Calculated properties

Q: What does r2SCAN+rVV10 give for Ag16Hg8MnSn7Se32 (space group Cm)?
A: The largest atomic moment is 3.75 μB, the magnetisation is 0.02 T, the size of the spin polarisation at Fermi level is 74 % and the lead of parallel spins over the best other order is 18 meV per magnetic atom.

Q: What does r2SCAN+U give for Ga7Ti8SbF48 (space group P-1) (remark: the magnetic order is undecided)?
A: The largest atomic moment is 0.73 μB, the magnetisation is 0.11 T and the lead of parallel spins over the best other order is 0.0 meV per magnetic atom.

Q: What does r2SCANh give for monoclinic Zn11GeMo12O48 (space group C2, No. 5)?
A: The largest atomic moment is 0.41 μB, the magnetisation is 0.00 T and the lead of parallel spins over the best other order is -3 meV per magnetic atom.

Q: What does r2SCAN+rVV10 give for monoclinic BaSrGdBiO6 (space group P21, No. 4) (remark: the magnetic order is undecided)?
A: The largest atomic moment is 6.82 μB, the magnetisation is 0.00 T and the lead of parallel spins over the best other order is 0.0 meV per magnetic atom.